Simulation summary

At the HSE06 + spin-orbit coupling level, Ba4Si2Te5Se3 [P1] shows a undoped conductivity over relaxation time (900 K) of 2.1e-05 ×10¹⁸ per Ω m s.
At the r2SCAN + spin-orbit coupling level, Ba2SnSe2S2 [P21/m] shows a undoped conductivity over relaxation time (best conducting, 900 K) of 1.9e-05 ×10¹⁸ per Ω m s, a undoped conductivity over relaxation time (second, 900 K) of 1.3e-05 ×10¹⁸ per Ω m s and a undoped conductivity over relaxation time (third, 900 K) of 3.7e-06 ×10¹⁸ per Ω m s.
At the r2SCAN + spin-orbit coupling level, Ga₂MgSe₂S₂ [R-3m] shows a undoped conductivity over relaxation time (900 K) of 0.00012 ×10¹⁸ per Ω m s.
At the HSE06 + spin-orbit coupling level, cadmium oxide (CdO) [P6₃mc] shows a undoped conductivity over relaxation time (a, 600 K) of 0.00032 ×10¹⁸ per Ω m s, a undoped conductivity over relaxation time (a, 900 K) of 0.017 ×10¹⁸ per Ω m s, a undoped conductivity over relaxation time (c, 600 K) of 0.00031 ×10¹⁸ per Ω m s and a undoped conductivity over relaxation time (c, 900 K) of 0.016 ×10¹⁸ per Ω m s.
According to HSE06 + spin-orbit coupling, RhPtCuS₄ [Imma] has a undoped conductivity over relaxation time (a, 900 K) of 0.010 ×10¹⁸ per Ω m s, a undoped conductivity over relaxation time (b, 900 K) of 0.011 ×10¹⁸ per Ω m s and a undoped conductivity over relaxation time (c, 900 K) of 0.0090 ×10¹⁸ per Ω m s.
According to r2SCAN + spin-orbit coupling, Au₂HgF₈ [P4/mcc] has a undoped conductivity over relaxation time (900 K) of 5.3e-05 ×10¹⁸ per Ω m s.
At the HSE06 + spin-orbit coupling level, palladium dioxide (PdO₂) [Pnnm] shows a undoped conductivity over relaxation time (a, 600 K) of 1.2e-05 ×10¹⁸ per Ω m s, a undoped conductivity over relaxation time (a, 900 K) of 0.0029 ×10¹⁸ per Ω m s, a undoped conductivity over relaxation time (b, 600 K) of 2.2e-05 ×10¹⁸ per Ω m s, a undoped conductivity over relaxation time (b, 900 K) of 0.0047 ×10¹⁸ per Ω m s, a undoped conductivity over relaxation time (c, 600 K) of 1.1e-05 ×10¹⁸ per Ω m s and a undoped conductivity over relaxation time (c, 900 K) of 0.0025 ×10¹⁸ per Ω m s.
At the HSE06 + spin-orbit coupling level, ScCuSrS₃ [Cmcm] shows a undoped conductivity over relaxation time (900 K) of 4.4e-05 ×10¹⁸ per Ω m s.
At the HSE06 + spin-orbit coupling level, Zn₄MgTe₅ [P3m1] shows a undoped conductivity over relaxation time (900 K) of 1.1e-05 ×10¹⁸ per Ω m s.
According to HSE06 + spin-orbit coupling, Zn₂Cu₂Ca₃P₄ [P-3m1] has a undoped conductivity over relaxation time (300 K) of 1.2e-05 ×10¹⁸ per Ω m s.
According to HSE06 + spin-orbit coupling, GaGeS [R-3m] has a undoped conductivity over relaxation time (300 K) of 3.5e-06 ×10¹⁸ per Ω m s.
According to HSE06 + spin-orbit coupling, ZnNaAs [P4/nmm] has a undoped conductivity over relaxation time (a, 600 K) of 7.4e-05 ×10¹⁸ per Ω m s, a undoped conductivity over relaxation time (a, 900 K) of 0.0068 ×10¹⁸ per Ω m s, a undoped conductivity over relaxation time (c, 600 K) of 4.3e-05 ×10¹⁸ per Ω m s and a undoped conductivity over relaxation time (c, 900 K) of 0.0027 ×10¹⁸ per Ω m s.
At the HSE06 level, Ti₂Pr₂O₅S₂ [I4/mmm] shows a undoped conductivity over relaxation time (900 K) of 3.5e-05 ×10¹⁸ per Ω m s.
According to r2SCAN + spin-orbit coupling, AgRb₂AsS₄ [P-1] has a undoped conductivity over relaxation time (900 K) of 6.4e-05 ×10¹⁸ per Ω m s.
According to HSE06 + spin-orbit coupling, TiFe₂Si [Fm-3m] has a undoped conductivity over relaxation time (900 K) of 9.9e-05 ×10¹⁸ per Ω m s.
At the HSE06 + spin-orbit coupling level, PtK₂ [Fm-3m] (remark: The holes are so heavy that they may hop rather than move in bands, which the calculation assumes) shows a undoped conductivity over relaxation time (900 K) of 0.00081 ×10¹⁸ per Ω m s.
At the HSE06 + spin-orbit coupling level, SnCd₂SiAs₄ [I-42m] shows a undoped conductivity over relaxation time (300 K) of 0.11 ×10¹⁸ per Ω m s, a undoped conductivity over relaxation time (600 K) of 0.67 ×10¹⁸ per Ω m s and a undoped conductivity over relaxation time (900 K) of 1.9 ×10¹⁸ per Ω m s.
According to r2SCAN + spin-orbit coupling, orthorhombic distrontium silicide [Pnma] (remark: The undoped crystal's own electrons and holes change the coefficient by 10 μV/K or more up to 10¹⁸ per cm³ at 600 K and up to 10¹⁹ at 900 K, and the second set's often at heavier doping and lower temperature too. Those values, of which some even have their sign reversed, hang on the gap, and on giving electrons and holes the same relaxation time. r2SCAN usually makes a gap too narrow) has a undoped conductivity over relaxation time (a, 300 K) of 6.8e-06 ×10¹⁸ per Ω m s and a undoped conductivity over relaxation time (b, 300 K) of 2.2e-05 ×10¹⁸ per Ω m s.
At the r2SCAN + spin-orbit coupling level, ScInS3 [Cmc21] shows a undoped conductivity over relaxation time (a, 900 K) of 3.8e-05 ×10¹⁸ per Ω m s, a undoped conductivity over relaxation time (b, 900 K) of 4.6e-05 ×10¹⁸ per Ω m s and a undoped conductivity over relaxation time (c, 900 K) of 4e-05 ×10¹⁸ per Ω m s.
At the HSE06 + spin-orbit coupling level, AlIrFeHf [F-43m] shows a undoped conductivity over relaxation time (900 K) of 0.0035 ×10¹⁸ per Ω m s.
At the r2SCAN + spin-orbit coupling level, orpiment (arsenic(III) sulfide) shows a undoped conductivity over relaxation time (900 K) of 2.4e-05 ×10¹⁸ per Ω m s.
At the HSE06 + spin-orbit coupling level, In₅Bi₃S₁₂ [C2/m] shows a undoped conductivity over relaxation time (third, 900 K) of 9.2e-06 ×10¹⁸ per Ω m s.
At the HSE06 + spin-orbit coupling level, Cu2ZrTeSeS [C2/m] shows a undoped conductivity over relaxation time (best conducting, 300 K) of 6.5e-06 ×10¹⁸ per Ω m s, a undoped conductivity over relaxation time (second, 300 K) of 1.7e-06 ×10¹⁸ per Ω m s and a undoped conductivity over relaxation time (third, 300 K) of 7.8e-07 ×10¹⁸ per Ω m s.
According to r2SCAN + spin-orbit coupling, GeSi₂S₆ [C2/c] has a undoped conductivity over relaxation time (900 K) of 1.7e-05 ×10¹⁸ per Ω m s.
At the HSE06 + spin-orbit coupling level, Mo₃WTe₂Se₆ [P3m1] shows a undoped conductivity over relaxation time (c, 900 K) of 0.0039 ×10¹⁸ per Ω m s.
According to HSE06 + spin-orbit coupling, BaCuScSe3 [Cmcm] has a undoped conductivity over relaxation time (600 K) of 5.6e-06 ×10¹⁸ per Ω m s.
According to r2SCAN + spin-orbit coupling, tetragonal cadmium diphosphide has a undoped conductivity over relaxation time (c, 900 K) of 0.00042 ×10¹⁸ per Ω m s.
At the r2SCAN + spin-orbit coupling level, GaTi₃C₂ MAX phase (remark: The undoped crystal's own electrons and holes change the coefficient by 10 μV/K or more up to 10²¹ per cm³ at 300 K, up to 10²¹ at 600 K and up to 10²¹ at 900 K, and the second set's often at heavier doping and lower temperature too. Those values hang on the overlap, and on giving electrons and holes the same relaxation time. r2SCAN can close a real gap. HSE06 gives these bands no gap) shows a undoped conductivity over relaxation time (c, 300 K) of 62 ×10¹⁸ per Ω m s, a undoped conductivity over relaxation time (c, 600 K) of 66 ×10¹⁸ per Ω m s and a undoped conductivity over relaxation time (c, 900 K) of 71 ×10¹⁸ per Ω m s.
According to r2SCAN + spin-orbit coupling, indium monotelluride (InTe) [R3m] (remark: The undoped crystal's own electrons and holes change the coefficient by 10 μV/K or more up to 10¹⁸ per cm³ at 900 K, and the second set's often at heavier doping and lower temperature too. Those values hang on the gap, and on giving electrons and holes the same relaxation time. r2SCAN usually makes a gap too narrow. HSE06 gives these bands a gap of 0.90 eV) has a undoped conductivity over relaxation time (300 K) of 6.9e-06 ×10¹⁸ per Ω m s.
At the HSE06 + spin-orbit coupling level, Ba2SrBN3 [P4/mmm] shows a undoped conductivity over relaxation time (a, 900 K) of 0.00016 ×10¹⁸ per Ω m s and a undoped conductivity over relaxation time (c, 900 K) of 0.00013 ×10¹⁸ per Ω m s.
According to HSE06 + spin-orbit coupling, TiFeCoGa [F-43m] has a undoped conductivity over relaxation time (600 K) of 0.00085 ×10¹⁸ per Ω m s and a undoped conductivity over relaxation time (900 K) of 0.043 ×10¹⁸ per Ω m s.
At the HSE06 + spin-orbit coupling level, Nb2S9 [P-1] shows a undoped conductivity over relaxation time (best conducting, 900 K) of 3e-05 ×10¹⁸ per Ω m s, a undoped conductivity over relaxation time (second, 900 K) of 1.6e-05 ×10¹⁸ per Ω m s and a undoped conductivity over relaxation time (third, 900 K) of 1.5e-05 ×10¹⁸ per Ω m s.